DFT results

Compound  Symmetry  Case  Method  Remark  Result
cubic copper  No. 225  random distribution of Ni on the Cu sublattice, 5.8 defects per 100 lattice sites  PBEsol  -  density ρ 9.36 g/cm^3; volumetric strain with respect to the ideal crystal with an equal number of sites (error bar of at least 0.5 percentage points) -0.3 %
hexagonal Ta5N6  No. 193  interstitial Mn (Mn_{i}) diffusion  r2SCAN  -  Bader charge on Mn at the saddle point 1.38 e; μ(Mn) at the transition state 4.08 μ_B; defect relaxation volume in the saddle-point configuration 12.3 Å^3; minimum Mn-N distance at the transition state 2.15 Å
bilayer of GaSe-type Ga2SSe (S-Ga-Ga-Se from the bottom) on HfS2 sliding from AbC AbbA to AbC BccB stacking  -  anion positions in capital letters, lowest plane first, strained to remove the lattice mismatch  r2SCAN+rVV10  not checked against measurements  interlayer binding energy (in AbC AbbA stacking) 16.14 meV/Å²; ΔEs per unit cell, starting from AbC AbbA stacking 18.91 meV per unit cell; area-normalized sliding barrier for sliding away from AbC AbbA stacking 1.642 meV/Å^2; sliding energy barrier per cell from AbC BccB stacking 8.78 meV per unit cell
diamond cubic silicon  -  Te_{Si}-Al_{Si} associate, global-minimum configuration found for each charge state  HSE06  -  Fermi level above EV at which the stable charge state changes between +1 and 0, for a hydrostatic volume change of -1.5% 1.048 eV; Fermi level above EV at which the stable charge state changes between +1 and 0, for a hydrostatic volume change of +1.5% 1.076 eV; CTL (+1/0) from the valence band edge at -1% strain, [110] uniaxial loading, most favourable orientation 0.966 eV; CTL (+1/0) from the valence band edge at +1% strain, [110] uniaxial loading, most favourable orientation 0.999 eV
orthorhombic disilicon dinitride oxide  No. 36  sinoite structure, axes c < b < a, uniaxial tension along [100], other stresses relaxed  PBEsol  past the first instability in r2SCAN  true stress in tension at 30% strain 67.1 GPa; true stress in tension at 31.2% strain 67.9 GPa
hexagonal tungsten carbide  No. 187  F bound to the C vacancy, 6 W and 8 C around F, counting C vacancy formation relative to pure C, F supplied by HF with loss of H2  PBEsol on rescaled r2SCAN geometries  not checked against measurements  E_sol (no ZPE) 3.66 eV; dissolution energy with r2SCAN zero-point correction 3.61 eV
monoclinic cobalt monogermanide  -  -  RPBE  not checked against measurements  electron-phonon coupling constant λ 0.279; λtr,xx (along a) 0.281; λtr,yy (along b) 0.244; λtr,zz 0.336; logarithmic average phonon frequency ω_log 16.7 meV
clean m-HfO2(001)  -  O atom (bonded to C, and to Hf of the surface) of intact adsorbed HCOOH, adsorbate coverage of 0.95 per nm²  r2SCAN ΔSCF on r2SCAN+rVV10 geometries  its lab check passed, but had no case like this; the surface is metastable, as it has a lower form; at best metastable, as a reacted form is lower; a bond of the surface opens  O 1s BE (vs. E_vac of the adsorbate-free surface, one-point calibration to experiment) 537.43 eV; O 1s binding energy shift relative to the substrate peak 1.38 eV; O 1s core-level shift excluding final-state screening, relative to the same line of the substrate 0.41 eV; O 1s final-state shift vs. the substrate line 0.97 eV
tetragonal zirconium trialuminide  No. 139  suspended 1.36 nm diameter [110]-oriented nanowire, D0₂₃ structure, repeat unit Al36Zr12 (48 atoms)  RPBE on rescaled r2SCAN geometries  this method missed its lab check on elements' work functions  Φ 3.86 eV
Ge(111):H  -  reaction GeH3SiH3(g) + H* → SiH3* + GeH4(g) (exchange with a surface group; the two bonds swap partners) at a surface Ge atom, surface cell area 1.25 nm²  transition-state theory on HSE06-D3(BJ)//r2SCAN+rVV10  not checked against measurements  log10(rate/s⁻¹) per free site from the gas at 1 Torr, 300 °C -13.4; log10(rate/s⁻¹) per free site from the gas at 1 Torr, 400 °C -11.0; log10(rate/s⁻¹) per free site from the gas at 1 Torr, 500 °C -9.2; log10[k(300 °C)/s⁻¹], starting from the adsorbed state -5.7; log10[k(400 °C)/s⁻¹], starting from the adsorbed state -3.0; log10[k(500 °C)/s⁻¹], starting from the adsorbed state -0.9
a-InGaO (In:Ga = 1:5)  -  Ga atom (bonded to 4 O; 2.91 Å from the defect) at interstitial H (charge -1; as H on metal; nearest metals Ga at 1.5 Å, In at 2.5 Å, Ga at 2.8 Å, Ga at 2.9 Å and Ga at 3.2 Å)  HSE06 on r2SCAN geometries  such values missed their lab check; a learned potential made the glass; usually not the lowest form at this charge  ⁷¹Ga NMR quadrupolar coupling parameter C_Q 20.6 MHz
bare AlN(10-10)  -  N atom (bonded to 2 C and Hf, and to Al of the surface; one of 3 alike) of intact adsorbed Hf(NEtMe)4, coverage 0.59 per nm²  HSE06 ΔSCF on r2SCAN+rVV10 geometries  its lab check passed, but had no case like this; partly dissociated, with a bond stretched by over 18%; at best metastable, as a reacted form is lower  N 1s BE (vs. E_vac of the adsorbate-free surface, one-point calibration to experiment) 403.35 eV; N 1s binding energy shift relative to the substrate peak 2.23 eV